Formula  Space group  System  Theory  Cell volume per atom [A^3/atom]
rhombohedral Hg3Cd5Se6Te2  R3m, no. 160  -1.5% strain applied along the [1-100] axis  Stillinger-Weber (force field)  29.1
orthorhombic Al4NP2Sb  Pmm2, no. 25  -  DFT-PBEsol  19.0